Calculated properties

According to HSE, a C vacancy near the interface of SiO2 on 4H-SiC(11-20) (3.8 Å into the 4H-SiC from interface 1, at a site bonded to 4 Si) (remark: one site in one model; this method missed its lab check) has a +1/0 CTL referenced to the VBM of amorphous SiO2 of 4.05 eV, an E_CBM(a-SiO2) − ε(+1/0) of 3.42 eV, a defect level (0/-2) above EV of 4H-SiC of 2.83 eV, a 0/-2 transition level below the CBM of 4H-SiC of 0.31 eV, a 0/-2 CTL referenced to the VBM of amorphous SiO2 of 5.22 eV and an E_CBM(a-SiO2) − ε(0/-2) of 2.25 eV.